{"formula": "CH2CHCHO adsorbed on Rh(111)", "xc": "rev-vdW-DF2", "shortest bond from adsorbate C to surface Rh [Å]": 2.11, "shortest bond from adsorbate O to surface Rh [Å]": 2.18, "longest C-H bond length within the adsorbate [Å]": 1.10, "longest C-C bond length within the adsorbate [Å]": 1.46, "C-O bond length within the adsorbate [Å]": 1.36}